First-principles data

compound	system	method	net spin within the atom's Voronoi cell [electrons]
silicon-I	substitutional Al atom next to a substitutional S atom, charge 0, spin 1/2, about Cs symmetry, nucleus: Si with 4 Si at 2.35 to 2.36 Å, 5.77 Å from the atom with the most spin, mean of 2 alike	DD-PBE0 on HSE06 geometries	0.017